Computed values

SnS-structured SnS in the monolayer limit, at -1% biaxial strain, in a form that is relaxed from a start with the two planes slid opposite ways, and the metals close together between the chalcogens, on the polar form's lattice
functional: GGA-PBEsol
remark: not checked against measurements
total-energy difference E − E(polar): 453.33 meV per 4-atom cell

monolayer SnTe (SnS type), at -1% biaxial strain, in a form that is relaxed from a start with the two planes slid opposite ways, and the metals close together between the chalcogens, on the polar form's lattice
functional: GGA-PBEsol
remark: not checked against measurements; it has no polar well
total-energy difference E − E(polar): 235.42 meV per 4-atom cell

monolayer SiSe (SnS type), in a form with no polar shift, on the polar form's lattice
functional: r²SCAN
remark: not checked against measurements; the gap closes away from the polar form, so it's sensitive to the k-mesh; the gap closes, so it's sensitive to the k-mesh
total-energy difference E − E(polar): 1246.64 meV per 4-atom cell

one monolayer of SnGeTe2 in the SnS structure type, oriented with Ge,Te above and Sn,Te below, in a form with no polar shift, on the polar form's lattice
functional: r²SCAN
remark: not checked against measurements
total-energy difference E − E(polar): 189.58 meV per 4-atom cell

monolayer GeS (SnS type), at -2% biaxial strain, in a form that is relaxed from a start with the two planes slid opposite ways, and the metals close together between the chalcogens, on the polar form's lattice
functional: r²SCAN
remark: not checked against measurements; the gap closes away from the polar form, so it's sensitive to the k-mesh
total-energy difference E − E(polar): 93.69 meV per 4-atom cell